Computed values

Ru4Rh (#164), (0001) facet, 21.3 Å film
functional: WC
remark: doubtful: it includes the strain energy of another functional's geometry
surface energy per unit area: 2.3 J/m2

NaLiSeO4 (#82)
functional: HSEsol
computed Eg (direct): 6.325 eV

D022 NbAl3 (I4/mmm), neutral Nb vacancy, 36-atom cell, Nb-rich
functional: HSE06
remark: doubtful: it includes the strain energy of another functional's geometry
E_form: 3.1 eV

TiIr2RhAl4 (#166)
functional: PBEsol
remark: not the ground state
cell volume per atom: 14 A^3/atom

Pt2AgB (#11)
functional: PET-OMat-S (machine-learned potential)
K0: 162 GPa

TiCuAl (#38)
functional: PBEsol
electronic density of states near the Fermi level (within about 0.4 eV): 0.835 states/eV per atom
spin polarization around the Fermi energy: -3.06 %
highest spin magnetic moment among all atomic sites: 0.888 Bohr magnetons

Fe5Co3 (#139)
functional: HSE06
remark: doubtful: it includes the strain energy of another functional's geometry
E_f: -0.3 eV per atom

Sc2InS (#160), (11-20) facet, 5.3 Å film
functional: vdW-DF3-opt2
WF: 3.6 eV